DFT results

crystal & space group & case & method & a-axis length [Å] & unit-cell edge length c [Å] & ⟨d$_{NN}$⟩ (dopant site, 4-fold coordination) [Å] & lattice volume change on a per-atom basis [%] \\
\hline
Cd$_2$Hg$_2$SeTe$_3$ & P$\bar{4}$m2, no. 115 & Al replacing Hg, 12.5% Al & DFT-r2SCAN & 4.581 & 12.83 & 2.664 & -0.057 \\